DFT results

With r2SCAN, we obtain for MgHfRhPt [F-43m, No. 216] a wavelength (dip in reflectance) of 520 nm and a reflectance (dip in reflectance) of 33 %.

With HSE06, we obtain for RbAg(SeO4)2 [C2/m, No. 12] a computed band gap of 2.13 eV.

Calculations on NaUO3Cl [P2_1/m, No. 11] with HSE06 yield a computed band gap of 3.78 eV.

With r2SCAN, we obtain for Mg7Zn2Ga2 [C2/m, No. 12] a formation energy of -0.07 eV per atom.